DFT results

* the reaction Ir(acac)3* → Ir(CH3C(O)CC(CH3)O)(acac)2* + H* on Ir(111) precovered with 1.2 acac per nm², 1.61 nm² cell, acac: acetylacetonate: optB88-vdW//rev-vdW-DF2 (remark: the same calculation in rev-vdW-DF2 missed its lab check on clean surfaces' barriers) forward activation barrier from the adsorbed reactant 0.35 eV, transition-state destabilization relative to the clean surface, both energies referenced to the gas (positive = less stable) 0.18 eV
* C3≡Si• dangling bond near the SiO2/4H-SiC polar-face interfaces, model 2, 0.8 Å into the 4H-SiC from interface 1, the Si face, (0001), of 4H-SiC against SiO2: HSE06 (remark: one site in one model) total spin magnetic moment (q = -1) 0.00 Bohr magnetons, shortest bond distance from the Si atom, to a neighbouring C, charge state -1 1.977 Å, net atomic charge on the Si atom from IAO population analysis, charge state -1 0.30 e
* gas-phase reaction Mo(NtBu)2(Me-amd)2 → Mo(NtBu)2(Me-amd) + Me-amd, Me-amd: N,N'-dimethylacetamidinato: a collision-limit estimate on ωB97M-V//PBE0-D3(BJ) (remark: not checked against measurements) maximum possible log10 k∞ at 200 °C, k∞ in s⁻¹ -9.1, maximum possible log10 k∞ at 300 °C, k∞ in s⁻¹ -3.8, maximum possible log10 k∞ at 400 °C, k∞ in s⁻¹ 0.0
* hydrogen interstitial near the heterointerface of an amorphous HfO2 film on amorphous In3GaZn2O8, 3.0 Å into the amorphous In3GaZn2O8 from interface 1, bonded to 1 O at charge +1, bonded to 1 Hf + 1 Zn at charge -1: TASK (remark: one site in one model; a metastable level in HSE06; the glass itself may hold the carrier; its depth differs with its charge; the same calculation in HSE06 missed its lab check) thermodynamic transition level ε(0/-1) relative to the valence band maximum of amorphous In3GaZn2O8 0.03 eV
* AlH2(CH3)* → AlH2* + CH3* on Al/Sc-terminated Al3Sc(111): RPBE//rev-vdW-DF2 forward activation barrier from the adsorbed reactant 0.96 eV, transition-state energy relative to the gas-phase reactant -0.46 eV
* the third transition state in the aqueous cleavage of the B-F bond of [B(OH)3-F]⁻ by water (helped by HF), 3 further explicit waters, etchant at 1 mol/L, dissociative path; at this point: B-O forms: ωB97M-V/SMD//B3LYP-D4 central B atomic charge (IAO) 0.92 e, q_IAO(leaving F) -0.60 e, Wiberg bond order (WBO) of the forming boron–oxygen bond 0.31
* amorphous InGaZnO4 of low density (4.75 g/cm³), In atom (neighbours O at 2.04, 2.09 and 2.18 Å; nearest metal Zn at 2.77 Å; 3.41 Å from the defect) with the most spin in its sphere at an O vacancy holding one H (charge 0; as H on metal; the missing O was bonded to 2 In and 1 Ga; nearest metals Ga at 1.7 Å, In at 1.9 Å, Ga at 3.3 Å, In at 3.4 Å and Zn at 3.7 Å): r2SCAN (remark: a learned potential made the glass; this form is never the stable one in HSE06) s-projected atomic spin population (PAW sphere) 0.205 electrons, on-site p spin magnetisation within the PAW radius 0.107 electrons, d spin density integrated over the atom's PAW sphere -0.006 electrons
* amorphous InGaZnO_x (In/Ga/Zn molar ratio 2/2/1), In atom (neighbours O at 2.06, 2.07, 2.14, 2.15, 2.37 and 2.45 Å; nearest metal Ga at 2.97 Å), defect-free, quenched sample 6: HSE06 ΔSCF on r2SCAN geometries (remark: not checked against measurements; a learned potential made the glass) core-electron binding energy shift ΔCEBE of In 3d from the In mean in the defect-free film -0.09 eV
* amorphous InGaZnO_x (In/Ga/Zn molar ratio 1/1/2), O atom (bonded to 1 In, 1 Ga and 1 Zn; 2.91 Å from the defect) at interstitial H (charge -1; as a hydroxyl; nearest metals Zn at 2.6 Å, Zn at 2.6 Å, Ga at 2.6 Å, Ga at 2.6 Å and In at 2.9 Å): r2SCAN (remark: such values missed their lab check; a learned potential made the glass; metals trap two of the electrons, and in HSE06 such forms are almost never as stable as charge +1; includes a lasting rearrangement of the glass) ¹⁷O quadrupole coupling C_Q (eQV_zz/h) 4.58 MHz, asymmetry parameter η of the electric field gradient tensor 0.17
* ceria (CeO2), Ce-site Na: r2SCAN with HSE06 band edges (remark: such peaks were too low in GaN) peak photon energy emitted if electron capture by the 0 charge state is radiative 1.39 eV
* Si2Cl6 adsorbed on Si(111), with one H on each top Si atom, coverage 0.87 per nm², intact: rev-vdW-DF2//r2SCAN+rVV10 (remark: not checked against measurements) adsorption energy (negative if bound) -0.34 eV
* alpha-silicon nitride, Si-site Er, on the 6c site with 4 N neighbours at a mean 1.74 Å: DD-RSH-CAM (remark: this method missed its lab check) lowest stable defect charge state -1 e